## Sc2InGaO6 in P-3m1, -0.8% biaxial strain in the (0001) plane
PBEsol results
strain perpendicular to the (0001) plane: 0.498 %

## Sr2Mn2ZnSb3 in I4mm
SevenNet-0 (machine-learned potential) results
remark: without LO-TO splitting
highest phonon wavenumber at q = 0 (without LO–TO splitting): 200 cm^-1

## α-GeTe, -2% biaxial strain in the (0001) plane
PET-OMat-S (machine-learned potential) results
remark: without LO-TO splitting
highest phonon wavenumber at q = 0 (without LO–TO splitting): 158 cm^-1
experimental value: unstrained GeTe (rhombohedral, R3m): highest zone-centre phonon 140 cm⁻¹ (A1 mode, Raman)

## ZnHg2MgTe4 in Pm, at 3 GPa
HSE06@PBE results
calculated E_gap: 1.16 eV

## Al4PSb3 in Pmm2, +1% biaxial strain in the (001) plane
PBEsol results
V/N: 27.1 Å³ per atom

## Ga3PAs2 in P3m1
r2SCAN results
bulk modulus K: 79 GPa

## AlGa3P4 in Amm2, at 1.5 GPa
PBEsol results
longest P bond length in the first coordination shell: 2.348 Å
ΔV/V: -1.675 %

## MnFe2CoNi8 in P4/mmm
PBE results
magnetization M: 1.31 μB per atom

## NiCoFe2 in P4/mmm, -2.25% uniaxial strain along [100], other dimensions held
PBEsol results
mean nearest-neighbour distance: 2.436 Å
shortest Fe–neighbor distance in the first coordination shell: 2.436 Å
longest Fe bond length in the first coordination shell: 2.491 Å

## InGa3P4 in R3m, -1.2% uniaxial strain along [1-100]
LDA results
orientationally averaged effective hole mass (harmonic average): 0.215 mₑ
strain energy per atom: 1.180 meV atom⁻¹
longitudinal stress in uniaxial tension (+) or compression (−): -1.511 GPa

## Ga4SbAs3 in P-43m
PBE0 results
calculated direct gap E_g,dir: 1.306 eV
experimental value: GaAs0.75Sb0.25 (alloy, F-43m): band gap 1.08 eV (film, 300 K, photoemission)

## AgNi in R-3m, +0.5% uniaxial strain along [0001]
EAM (force field) results
V/N: 14.6 Å³ per atom

## Si5C3Ge2 in Cm, +3.6% uniaxial strain along [001]
PBEsol results
longest C bond length in the first coordination shell: 1.946 Å
mean transverse normal strain: -1.010 %

## Ru3YSi2 in P6/mmm, -1% biaxial strain in the (11-20) plane
MACE-MPA-0 (machine-learned potential) results
V/N: 16.2 Å³ per atom

## MoS2, two-dimensional crystal, +1% uniaxial strain along a shortest lattice vector
PBE+SOC results
electron affinity χ: 4.37 eV

## Sn2SbI in P4/mmm
PBE results
formation enthalpy: -0.05 eV atom⁻¹

## Bi2Sn6AuAg in C2
PBE results
remark: doubtful: it includes the strain energy of another functional's geometry
formation enthalpy: 0.05 eV atom⁻¹

## Sc4In3N7 in C2/m, +1% uniaxial strain along [010]
PBE results
remark: without LO-TO splitting
highest phonon wavenumber at q = 0 (without LO–TO splitting): 562 cm^-1

## FePdNi in Imm2, -2% uniaxial strain along [010]
MACE-MPA-0 (machine-learned potential) results
V/N: 13.0 Å³ per atom

## Al2InP3 in Cm
PBEsol results
lattice parameter a: 14.69 Å
lattice parameter b: 3.951 Å
cell parameter along the c axis: 9.433 Å
volumetric mass density: 3.299 g/cm³
mean nearest-neighbour distance: 2.392 Å
conventional-cell β: 105.7 °

## ZnCaO2 in R-3m
HSE06@PBE results
calculated E_gap: 4.61 eV

## ZnMg3O4 in Cmmm
rigid-ion Morse (force field) results
V/N: 9.4 Å³ per atom

## HfTiCrN3 in I4mm
WC results
remark: doubtful: it includes the strain energy of another functional's geometry
formation enthalpy: -1.41 eV atom⁻¹

## Mn2SSe in R-3m, spins ferromagnetic
r2SCAN results
calculated E_gap: 0.00 eV

## TiZrCaSrO6 in F-43m
PBE results
V/N: 13.1 Å³ per atom

## Bi3SbTe6, two-dimensional crystal, +3.2% biaxial strain in its plane
r2SCAN results
remark: doubtful
VBM depth below vacuum: 5.62 eV

## NbInCs4Br12 in R-3m
HSE06@PBE results
calculated E_gap: 2.05 eV

## pyrite-type IrO2
WC results
remark: doubtful: it includes the strain energy of another functional's geometry
energy relative to the rutile phase: 71.68 meV atom⁻¹

## wurtzite MgO in P6_3mc, +4.5% shear strain between [11-20] and [1-100]
rigid-ion Morse (force field) results
strain energy per atom: 2.101 meV atom⁻¹
stress in shear: 1.243 GPa

## NiBr3 in R-3, on the lattice of CrBr3
LDA results
largest atomic spin magnetic moment: 0.595 Bohr magnetons

## α-Zr in P63/mmc, -1% uniaxial strain along [11-20]
PBE results
remark: without LO-TO splitting
highest phonon wavenumber at q = 0 (without LO–TO splitting): 151 cm^-1

## HfAl2CaO6 in R32
r2SCAN results
V/N: 9.8 Å³ per atom